Computed values

We ran PBEsol on rhombohedral CNNbTi (No. 160) (on the lattice of ZrNbCN) and found that its density of states within about 0.2 eV of the Fermi energy is 0.400 states/eV per atom, its avg. Fermi velocity v_F is 5.492 10⁵ m/s, its ħω_p (directional average) is 5.816 eV, its in-plane Drude plasma frequency is 6.402 eV, its c-axis unscreened plasma energy is 4.419 eV and its mean ρ_0 × λ over crystal directions is 9.143 10⁻¹⁶ Ω m².
When monoclinic AsNb₃P₂ (No. 5) (+0.8% biaxial strain in the (001) plane) is calculated with PBEsol, the calculated band-gap energy is 0.0 eV.
When cubic BaO₆SnSrTi (No. 216) is calculated with rigid-ion Morse (force field), the VRH shear modulus G is 90.58 GPa, the modulus of elasticity (Hill average) is 228.6 GPa, the c11 is 251.0 GPa, the c12 is 114.3 GPa and the c44 is 109.4 GPa.
We ran r2SCAN on GeSi14C (P3m1) (+1.6% uniaxial strain along [11-20]) and found that its density of states within about 0.4 eV of the Fermi energy is 0.057 states/eV per atom.